* ordered PbS₀.₅Se₀.₅ in No. 156: SevenNet-0 (machine-learned potential) atomic volume 29.0 Å³ per atom